Simulation summary

Task: estimate the DFT-HSE06 result for a sheet of FeOCl-type TiNBr (1-layer slab).
Answer: calculated smallest direct gap 1.621 eV